First-principles data

Calculations on trigonal Pb2La4Cl3 in P-3m1, #164 with PBEsol with the coupling to phonons yield a Sommerfeld coefficient γ of 10.61 mJ/(mol K²).

Calculations on orthorhombic YVO3 with harmonic phonons in HSE06 (with PBEsol+U's Born charges) yield a root-mean-square displacement of O along one axis at 298 K by HSE06 of 0.073 Å and a mean frequency of O's phonons by HSE06 of 437 cm⁻¹.

With self-consistent phonons (a learned potential corrected by r²SCAN, on DFT's structure as the potential relaxed it when warm), we obtain for YSc2S3 in P-3m1 (temperature: 300) a lowest static frequency in the superlattice at 300 K by SCPH in a potential corrected to r2SCAN of 69 cm⁻¹, a static frequency of the softest mode that doubles the cell at 300 K by SCPH in a potential corrected to r2SCAN of 69 cm⁻¹, a static frequency of the lowest optical mode at Γ at 300 K by SCPH in a potential corrected to r2SCAN of 128 cm⁻¹, an anharmonicity σ, with zero-point motion, at 300 K by SCPH in a potential corrected to r2SCAN of 0.24, a volume at 300 K by SCPH in a potential corrected to r2SCAN of 19.04 Å³ per atom and a vibrational free energy at 300 K by SCPH in a potential corrected to r2SCAN of -1.2 meV per atom.

With r2SCAN, we obtain for tetragonal NbSiO4 in I4_1/amd, #141 a bulk modulus of 218 GPa.

With r²SCAN with the gap of HSE06, with independent particles, we obtain for Ni5O6 in C2/m a film's extinction coefficient k at 365 nm of 1.06 and a film's refractive index n at 365 nm of 3.25.

With r2SCAN, we obtain for monoclinic NbMo4 in C2/m, #12 a density of 9.87 g/cm³, an energy above competing phases of 14 meV/atom, a cohesive energy of 5.85 eV/atom and a states at Fermi level of 0.49 per eV per atom.

With G0W0 with spin-orbit coupling, we obtain for orthorhombic Bi2TiO5 in Cmc2_1, #36 a calculated band gap of 3.9 eV.

With PBEsol, we obtain for monoclinic Y5Se7 in C2/m, #12 a volume of 25 Å³/atom.